formula & symmetry & system & theory & remark & result \\
\hline
Cu₂AgPS₄ & Pmn2₁, #31 & tellurium at the copper position (TeCu), 1 in 8 & r²SCAN & - & mean distance from the doped site to its 4 nearest neighbours 2.699 Å; change in volume per atom 5.141 % \\
AlNiFeTi & F-43m, #216 & neutral nickel monovacancy (VNi), 32-atom cell, from the pure elements & r²SCAN & - & formation energy 2.12 eV \\
Ta5Si3 & Fmmm & Cd substituting for Si (10-fold site), 1 in 12 & r²SCAN & - & lattice constant a 9.286 Å; lattice constant b 9.287 Å; lattice constant c 11.89 Å; mean distance from the doped site to its 10 nearest neighbours 2.844 Å; change in volume per atom 1.448 % \\
As₂OS₂ & P1, #1 & - & HSE06+D3 & - & volume 21.8 Å³/atom \\
ZnO2 & Pa-3 & Nb substituting for Zn, 1 in 8 & r2SCAN+rVV10 & - & net spin moment of the cell 3 μB; largest spin moment on one atom 0.638 μB \\
Pd₂ZrBaSb₂ & P-3m1, #164 & - & GGA-PBEsol & - & lowest optical phonon at the zone centre (negative if imaginary) 17.01 cm⁻¹ \\
Mo₆Nb & R-3, #148 & - & HSE & - & density of states within about 0.4 eV of the Fermi level 0.426 states/eV per atom \\
Sc4Pt2PdCu & R-3m & neutral Cu-on-Pd antisite, 32-atom cell, from the pure elements & HSE & doubtful: it includes the strain energy of another functional's geometry & formation energy 1.41 eV \\